First-principles data

At the PBE+D3(BJ) level, GaSiGe<sub>2</sub> (P1, triclinic) (P1 order with 50% unlike pairs) (remark: doubtful: it includes the strain energy of another functional's geometry) shows an energy relative to the P2 ordering of -5.753 meV per atom.